r²SCAN molecular dynamics predicts that the recoil ejection of GaF from the surface of rearranged form of bare β-Ga2O3(010), then modified (O replaced by 2 F: 0.7 per nm²) (kick along the outward normal to the group GaF as a whole with ligands that it shared with its neighbours, which has 3 Ga-O and 1 F-Ga bonds to the surface and whose Ga lies 0.53 Å below the highest atom, 1.37 nm² cell at 0 K, one trajectory after a recoil of 16.23 eV) has an outward normal displacement Δz of GaF at 9.01 fs of 0.520 Å, an outward normal displacement Δz of GaF at 19.04 fs of 1.05 Å, an outward normal displacement Δz of GaF at 29.08 fs of 1.51 Å, an outward normal displacement Δz of GaF at 41.99 fs of 2.03 Å, an outward normal displacement Δz of GaF at 55.82 fs of 2.52 Å and an outward normal displacement Δz of GaF at 71.67 fs of 3.03 Å.